DFT results

formula & system & method & remark & result \\
\hline
Mo((CH3)3CN)2Cl2 adsorbed on Mo(110) precovered with 9.1 NH per nm² & slab cell with a surface area of 1.75 nm² & rev-vdW-DF2 & the layer rearranges into a higher form than its reference, and a lower one may exist; the layer has a lower arrangement that the search missed & net adsorbate charge (Bader partitioning of the electron density) -1.64 e; ΔΦ (after minus before adsorption) 0.29 eV; maximum harmonic vibrational wavenumber of the adsorbate 3058 1/cm \\
SiH3Cl adsorbed on the silicon-terminated (112) face of tetragonal WSi2 already covered with 6.4 bromine atoms per square nanometer & slab cell with a surface area of 1.24 nm² & rev-vdW-DF2 & the surface itself rearranges; the layer has a lower arrangement that the search missed & net adsorbate charge (Bader partitioning of the electron density) -0.02 e; ΔΦ (after minus before adsorption) 0.12 eV; maximum harmonic vibrational wavenumber of the adsorbate 2207 1/cm \\
H(ads) on NiSi2(111) (Si termination, PF3 precoverage 1.7 nm⁻²) & slab cell with a surface area of 1.15 nm² & rev-vdW-DF2 & an adsorbed state may be short-lived & net adsorbate charge (Bader partitioning of the electron density) -0.61 e; ΔΦ (after minus before adsorption) 0.03 eV; maximum harmonic vibrational wavenumber of the adsorbate 2013 1/cm \\
SiHCl2 adsorbed at 13.4 Si nm⁻² precoverage on the Ni-terminated δ-Ni2Si(100) surface (axes b<a<c) & slab cell with a surface area of 1.05 nm² & rev-vdW-DF2 & the surface itself rearranges & net adsorbate charge (Bader partitioning of the electron density) -0.15 e; ΔΦ (after minus before adsorption) 0.07 eV; maximum harmonic vibrational wavenumber of the adsorbate 2159 1/cm \\
Rh(acac)(CO)2 on Rh(211) at a precoverage of 4.5 Si per nm² & 1.78 nm² cell, acac: acetylacetonate & rev-vdW-DF2 & - & net adsorbate charge (Bader partitioning of the electron density) -1.47 e; ΔΦ (after minus before adsorption) -0.20 eV; maximum harmonic vibrational wavenumber of the adsorbate 3039 1/cm \\
Al(CH3CH(CH2)CH3)3 adsorbed on Al-terminated RuAl(100) precovered with 1.2 dmbd per nm² & 1.61 nm² cell, dmbd: 2,3-dimethylbutadiene & rev-vdW-DF2 & - & net adsorbate charge (Bader partitioning of the electron density) -0.15 e; ΔΦ (after minus before adsorption) -0.09 eV; maximum harmonic vibrational wavenumber of the adsorbate 3003 1/cm \\
WCl5 adsorbed on bare θ-TaN(0001), ending in Ta & coverage 1.12 per nm², intact & r²SCAN+rVV10 & partly dissociated, with a bond stretched by over 18%; the surface is metastable, as it has a lower form; at best metastable, as a reacted form is lower in r2SCAN+rVV10 & Bader net charge on the adsorbed molecule or its fragments -2.17 e; change in surface work function due to the adsorbate 0.37 eV; absolute Hirshfeld spin moment of the adsorbate 0.84 μ_B \\
adsorbed NH2 on Ir(211) (cyclopentadienyl precoverage 1.6 nm⁻²) & slab cell with a surface area of 1.82 nm² & rev-vdW-DF2 & - & net adsorbate charge (Bader partitioning of the electron density) -0.25 e; ΔΦ (after minus before adsorption) -0.23 eV; maximum harmonic vibrational wavenumber of the adsorbate 3452 1/cm \\
N2H4 adsorbed on Ru(0001) precovered with 2.0 tmm per nm² & 1.02 nm² cell, tmm: trimethylenemethane & rev-vdW-DF2 & - & net adsorbate charge (Bader partitioning of the electron density) 0.15 e; ΔΦ (after minus before adsorption) -0.85 eV; maximum harmonic vibrational wavenumber of the adsorbate 3354 1/cm \\
AlMe2(OiPr) adsorbed on a free monolayer of WS2 & molecular adsorbate, areal density 0.72 nm⁻² & r²SCAN+rVV10 & - & Bader net charge on the adsorbed molecule or its fragments 0.02 e; adsorption-induced change in vacuum level, ΔE_vac 0.09 eV \\
Mo(PF3)2 on Si-terminated Mo5Si3(110) & - & rev-vdW-DF2 & - & net adsorbate charge (Bader partitioning of the electron density) -0.15 e; work function shift on adsorption at 1 adsorbate per 1.01 nm² 0.51 eV; maximum harmonic vibrational wavenumber of the adsorbate 836 1/cm \\